Relaxed structures from a DFT study of the reaction Ni(CH2CHCH2)(Cp)* → Ni(Cp)* + CH2CHCH2* on Ni/Si-terminated NiSi(111) precovered with 3.5 CH3 per nm²

They can include metastable forms and reference structures, such as a clean host or a free molecule. Learned potentials proposed many of the starting structures, and made any amorphous part.

A slab (C4H12Ni42Si48), relaxed in rev-vdW-DF2 with the first 51 atoms held:
106
Lattice="12.2077 0 0 -3.6401 9.4845 0 0 0 27.5" pbc="T T F"
Si 10.925 0.632 6
Si 5.643 3.794 6
Si 0.36 6.955 6
Ni 10.224 2.833 6.214
Ni 4.942 5.995 6.214
Ni -0.341 9.156 6.214
Si 5.426 0.475 6.349
Si 0.144 3.637 6.349
Si 7.069 6.798 6.349
Si 1.746 1.488 6.425
Si 8.671 4.65 6.425
Si 3.389 7.811 6.425
Ni 3.874 2.291 6.56
Ni -1.409 5.453 6.56
Ni 5.516 8.614 6.56
Si 8.455 1.331 6.774
Si 3.172 4.492 6.774
Si -2.11 7.654 6.774
Ni 6.365 2.25 7.511
Ni 1.083 5.412 7.511
Ni 8.008 8.573 7.511
Ni -0.119 1.743 7.78
Ni 6.806 4.905 7.78
Ni 1.523 8.066 7.78
Si 9.998 2.662 8.517
Si 4.716 5.824 8.517
Si -0.567 8.985 8.517
Ni 2.372 1.702 8.731
Ni 9.297 4.863 8.731
Ni 4.015 8.025 8.731
Si 6.102 0.357 8.942
Si 4.499 2.505 8.866
Si 0.82 3.518 8.942
Si -0.783 5.667 8.866
Si 7.745 6.68 8.942
Si 6.142 8.828 8.866
Ni 8.229 1.16 9.077
Ni 2.947 4.321 9.077
Ni -2.336 7.483 9.077
Si 0.603 0.2 9.291
Si 7.528 3.361 9.291
Si 2.246 6.522 9.291
Ni 10.721 1.119 10.028
Ni 5.438 4.28 10.028
Ni 0.156 7.441 10.028
Ni 4.236 0.612 10.296
Ni -1.046 3.773 10.296
Ni 5.879 6.934 10.296
Si 2.147 1.531 11.033
Si 9.072 4.692 11.033
Si 3.789 7.854 11.033
Ni 6.737 0.564 11.191
Ni 1.422 3.74 11.25
Ni 8.342 6.89 11.262
Si 8.87 1.369 11.436
Si 3.581 4.514 11.428
Si -0.131 5.554 11.446
Si -1.713 7.667 11.434
Si 6.798 8.711 11.442
Si 5.173 2.368 11.513
Ni 7.312 3.16 11.542
Ni -3.258 9.474 11.525
Ni 2.034 6.339 11.575
Si -0.311 2.214 11.753
Si 6.591 5.372 11.774
Si 1.342 8.56 11.771
Ni 4.473 6.325 12.614
Ni -0.819 9.421 12.647
Ni 9.709 3.119 12.724
Ni 4.941 8.977 12.834
Ni 3.268 2.601 12.866
Ni -2.011 5.815 12.856
Si 6.573 0.32 13.58
Si 1.207 3.441 13.629
Ni 0.464 5.685 13.624
Si 8.142 6.592 13.642
Ni 7.421 8.854 13.63
Ni 5.737 2.557 13.744
Si 0.909 0.284 13.801
Si 7.798 3.477 13.839
Ni -0.565 1.925 13.911
Ni 1.176 8.198 13.939
Si 4.165 4.393 13.999
Ni 6.322 5.113 13.95
Si 2.562 6.394 13.961
Si 9.514 1.117 14.198
Si -1.008 7.47 14.175
Si 4.239 0.908 14.266
Si -1.152 4.194 14.322
Si 5.774 7.377 14.31
C 8.944 1.236 16.03
C -1.5 7.702 16.016
H 7.985 0.726 16.194
C -1.435 4.244 16.202
C 5.368 7.33 16.169
H -2.536 7.395 16.22
H -1.374 8.756 16.305
H 8.831 2.279 16.354
H 9.776 4.648 16.442
H 4.426 7.86 16.374
H 5.261 6.289 16.51
H 10.863 3.24 16.64
H -0.816 7.102 16.635
H 9.713 0.76 16.66
H -0.672 4.885 16.664
H 6.178 7.802 16.744
